Q: What does LDA on r2SCAN+rVV10 geometries give for a short-circuited Ru(0001)/Hf$_{0.5}$Zr$_{0.5}$O$_{2}$(111)/Ru(0001) capacitor with a polar Pca2_1 film (6 cation planes thick, ordered alloy, hcp Ru strained to fit the film, abrupt single-domain model, polarization counted from cubic fluorite, with Ta in place of the metal of the electrode's first plane at its top interface) (remark: not checked against measurements; an electrode reconstructed)?
A: The Φ$_{Bn}$(P↑) − Φ$_{Bn}$(P↓), averaged over both interfaces is -0.14 eV and the energy of the up-polarized state relative to the down-polarized state is 0.08 J/m².

Q: What does TASK on r2SCAN+rVV10 geometries give for a short-circuited W(110)/ZrO$_{2}$(001)/W(110) capacitor with a polar Pca2_1 film (8 cation planes thick, bcc W strained to fit the film, abrupt single-domain model, polarization counted from cubic fluorite, with 1/2 O removed and 1/2 N added for each outermost cation at its top interface) (remark: not checked against measurements)?
A: The Φ$_{Bn}$(P↑) − Φ$_{Bn}$(P↓), averaged over both interfaces is -0.27 eV.

Task: estimate the RPBE on r2SCAN+rVV10 geometries result for a shorted capacitor of polar (Pca21) ZrO2 (111) between Ru(0001) electrodes (6 cation planes thick, hcp Ru strained to fit the film, abrupt single-domain model, polarization counted from cubic fluorite, with 1 O removed for each outermost cation at its top interface) (remark: not checked against measurements).
Answer: Φ$_{Bn}$(P↑) − Φ$_{Bn}$(P↓), averaged over both interfaces -0.22 eV and energy of the up-polarized state relative to the down-polarized state 0.22 J/m²

Task: estimate the TASK on r2SCAN+rVV10 geometries result for the short-circuited Ir/o-Hf$_{0.5}$Zr$_{0.5}$O$_{2}$/Ir heterostructure (polar Pca2_1 phase, all layers (111)-oriented) (6 cation planes thick, ordered alloy, fcc Ir strained to fit the film, abrupt single-domain model, polarization counted from cubic fluorite, with 1/2 O removed and 1/2 F added for each outermost cation at its top interface) (remark: not checked against measurements).
Answer: Φ$_{Bn}$(P↑) − Φ$_{Bn}$(P↓), averaged over both interfaces 0.04 eV